When neutral antisite Al on the Ir sublattice in Al3RhIr2 (space group P4/mmm) (calculated in a cell of 24 atoms) is calculated with r2SCAN, the density of states within about 0.4 eV of the Fermi energy is 0.310 states/eV per atom.
When the (0001) surface of BiF3 (space group P-3c1) (10.7 Å film) is calculated with PBEsol+D3 (remark: doubtful: it includes the strain energy of another functional's geometry), the surface energy is 0.47 J/m^2.
When HfTiSnS6 (space group Cm) is calculated with rVV10, the reciprocal of the direction-averaged inverse hole effective mass is 0.722 mₑ.
We ran PBEsol on substitutional Au on the Rh site in NiPdRhZr (space group Pmmm) (on 1 of 8 sublattice sites) (remark: doubtful) and found that its net spin magnetic moment per cell is 0.000 μB.